Calculated properties

Task: estimate the Boltzmann equation in PET-MAD, on a structure that the potential relaxed and DFT didn't, with P's mass set to 74.9 result for Ga₃PO₇ (R3m) (temperature: 300, mass of: P, mass: 74.9).
Answer: wave-like tunneling fraction of κ_L at 300 K from the Boltzmann transport equation with a machine learning potential and one element's atomic mass altered 7.36 %, four-phonon scattering fraction for heat-carrying phonons at 300 K (BTE, MLIP, one element's mass changed) 27.9 %, mean free path Λ_50 at which the normalized cumulative κ_lat reaches 0.5 (BTE with an ML potential, one element's mass modified, T = 300 K) 20.0 nm, lattice thermal conductivity along the a axis at 300 K from the Boltzmann transport equation using a machine learning interatomic potential, with the mass of one element altered 4.54 W/(m K), lattice thermal conductivity along the b axis at 300 K from the Boltzmann transport equation using a machine-learning potential with the atomic mass of one element changed 4.54 W/(m K) and c-axis lattice thermal conductivity κ_l at T = 300 K from Boltzmann transport with a machine-learning force field (MLFF) and a modified mass for one atomic species 4.80 W/(m K)

Q: What does Boltzmann equation in PET-MAD, on a structure that the potential relaxed and DFT didn't, with Ga's mass set to 27 give for indium gallium oxide (InGaO₃) (P6₃/mmc) (temperature: 300, mass of: Ga, mass: 27.0)?
A: The wave-like tunneling fraction of κ_L at 300 K from the Boltzmann transport equation with a machine learning potential and one element's atomic mass altered is 2.00 %, the four-phonon scattering fraction for heat-carrying phonons at 300 K (BTE, MLIP, one element's mass changed) is 4.0 %, the mean free path Λ_50 at which the normalized cumulative κ_lat reaches 0.5 (BTE with an ML potential, one element's mass modified, T = 300 K) is 67.9 nm, the lattice thermal conductivity along the a axis at 300 K from the Boltzmann transport equation using a machine learning interatomic potential, with the mass of one element altered is 23.61 W/(m K), the lattice thermal conductivity along the b axis at 300 K from the Boltzmann transport equation using a machine-learning potential with the atomic mass of one element changed is 23.61 W/(m K) and the c-axis lattice thermal conductivity κ_l at T = 300 K from Boltzmann transport with a machine-learning force field (MLFF) and a modified mass for one atomic species is 19.41 W/(m K).

Q: What does Boltzmann equation in PET-MAD, on a structure that the potential relaxed and DFT didn't, with Se's mass set to 32.1 give for Mg5SeS4 (I4/mmm) (temperature: 300, mass of: Se, mass: 32.1)?
A: The wave-like tunneling fraction of κ_L at 300 K from the Boltzmann transport equation with a machine learning potential and one element's atomic mass altered is 7.73 %, the four-phonon scattering fraction for heat-carrying phonons at 300 K (BTE, MLIP, one element's mass changed) is 16.7 %, the mean free path Λ_50 at which the normalized cumulative κ_lat reaches 0.5 (BTE with an ML potential, one element's mass modified, T = 300 K) is 28.6 nm, the lattice thermal conductivity along the a axis at 300 K from the Boltzmann transport equation using a machine learning interatomic potential, with the mass of one element altered is 9.16 W/(m K), the lattice thermal conductivity along the b axis at 300 K from the Boltzmann transport equation using a machine-learning potential with the atomic mass of one element changed is 9.16 W/(m K) and the c-axis lattice thermal conductivity κ_l at T = 300 K from Boltzmann transport with a machine-learning force field (MLFF) and a modified mass for one atomic species is 7.90 W/(m K).

Q: What does Boltzmann equation in PET-MAD, on a structure that the potential relaxed and DFT didn't, with Y's mass set to 138.9 give for lithium yttrium chloride (LiYCl₄) (I4₁/a) (temperature: 300, mass of: Y, mass: 138.9)?
A: The wave-like tunneling fraction of κ_L at 300 K from the Boltzmann transport equation with a machine learning potential and one element's atomic mass altered is 21.00 %, the four-phonon scattering fraction for heat-carrying phonons at 300 K (BTE, MLIP, one element's mass changed) is 8.0 %, the mean free path Λ_50 at which the normalized cumulative κ_lat reaches 0.5 (BTE with an ML potential, one element's mass modified, T = 300 K) is 13.8 nm, the lattice thermal conductivity along the a axis at 300 K from the Boltzmann transport equation using a machine learning interatomic potential, with the mass of one element altered is 1.35 W/(m K), the lattice thermal conductivity along the b axis at 300 K from the Boltzmann transport equation using a machine-learning potential with the atomic mass of one element changed is 1.35 W/(m K) and the c-axis lattice thermal conductivity κ_l at T = 300 K from Boltzmann transport with a machine-learning force field (MLFF) and a modified mass for one atomic species is 1.30 W/(m K).